DFT results

With r²SCAN+rVV10, we obtain for a neutral O interstitial in V2ReMoS8 [Pmm2, orthorhombic] (24 atoms per supercell) a DOS near EF (about ±0.4 eV) of 0.310 states/eV per atom.
With PBEsol, we obtain for W substituting for Ti (6-fold site) in Ti2Ni [Fd-3m] (1 in 16) a DOS near EF (about ±0.4 eV) of 1.438 states/eV per atom.
Calculations on Sc2S [P6_3mc, hexagonal] with WC yield a DOS near EF (about ±0.4 eV) of 0.982 states/eV per atom.
Calculations on a neutral Ge vacancy (next to 1 Ir and 5 Pt) in IrPt3Ge4 [Pm] (32-atom cell) with r²SCAN+D3(BJ)-ATM+SOC yield a DOS near EF (about ±0.4 eV) of 0.270 states/eV per atom.
Calculations on Ta2Al [I4_1/amd, tetragonal] with TM yield a DOS near EF (about ±0.4 eV) of 0.512 states/eV per atom.
Calculations on Nb-site Na (5-fold site) in γ-Nb4N3 (on 1 of 20 sublattice sites) with r2SCAN yield a DOS near EF (about ±0.4 eV) of 0.398 states/eV per atom.
Calculations on Au2AgTe4 [C2/c, monoclinic] with r2SCAN yield a DOS near EF (about ±0.4 eV) of 0.388 states/eV per atom.
With r2SCAN, we obtain for Mn-site Ti in MnB [Cmcm, orthorhombic] (on 1 of 12 sublattice sites) a DOS near EF (about ±0.4 eV) of 0.374 states/eV per atom, a spin polarization around the Fermi energy of 14.05 %, a total spin magnetic moment of the cell of 22.23 μ_B and a maximum site-projected spin moment of 2.268 μ_B.